Q: What does r2SCAN give for a (100)-oriented surface of AgNbSe3 in Cmcm, no. 63 (6.9 Å thick)?
A: The ionization potential (IP) is 5.62 eV.

Q: What does BEEF-vdW give for Al6IrRuTa4 in P-3m1, no. 164 (remark: doubtful: it includes the strain energy of another functional's geometry)?
A: The E$_{form}$ is -0.51 eV/atom.

Task: estimate the PBEsol result for a (1 0 0)-oriented AgAu$_{2}$CuSn$_{2}$ surface in Immm (6.0 Å film) (remark: doubtful).
Answer: average DOS within approximately ±0.2 eV of the Fermi level 0.286 states/eV per atom

Q: What does HSE06 give for a (0 1 0)-oriented CN$_{2}$Na$_{2}$ surface in C2/m (9.9 Å film)?
A: The E$_{vac}$ − E$_{CBM}$ is 1.18 eV.

Q: What does r2SCAN give for ordered Hf$_{0.75}$Zr$_{0.25}$O$_{2}$ in Pm?
A: The a is 5.550 Å, the length of lattice vector b is 3.325 Å and the lattice parameter c is 6.476 Å.

Q: What does r2SCAN give for a (1 0 1)-oriented B$_{2}$Mn$_{3}$ surface in P4/mbm (7.7 Å film)?
A: The average DOS within approximately ±0.2 eV of the Fermi level is 0.637 states/eV per atom, the near-E$_{F}$ spin polarization is 14.42 % and the largest on-site spin moment is 3.532 μ_B.

Task: estimate the MACE-MPA-0+D3(BJ) (machine-learned potential) result for I substituting for S in LaAuSTe in Pbcm (1 in 8).
Answer: substitution energy 0.85 eV

Q: What does r²SCAN-L give for an ultrathin sheet of MoNbS$_{6}$V in Cm (1 layer)?
A: The ionization potential (IP) is 5.88 eV.

Q: What does LDA give for a neutral fluorine vacancy (V$_{F}$) in a sheet of CF$_{2}$Sc$_{2}$ (35-atom cell)?
A: The calculated largest energy gap near the Fermi level is 0.986 eV and the calculated energy of the lowest unoccupied state relative to the highest occupied state is 0.000 eV.

Q: What does EAM (force field) give for Ag$_{2}$Cu$_{3}$Pt in R3m (remark: without LO-TO splitting)?
A: The top zone-centre optical mode is 241 cm-1.

Task: estimate the PET-MAD-S 1.6 (machine-learned potential) result for silver incorporated on the titanium sublattice (Ag$_{Ti}$) (site 2 of 3) in Al$_{2}$C$_{2}$TaTi$_{3}$ in P3m1 (1 in 12).
Answer: substitution energy 3.78 eV

Task: estimate the optB88-vdW result for indium incorporated on the strontium sublattice (In$_{Sr}$) in AlBaFO$_{4}$Sr$_{2}$ in I4/mcm (1 in 8).
Answer: net μ$_{spin}$ per cell 1 μ_B and largest on-site spin moment 0.366 μ_B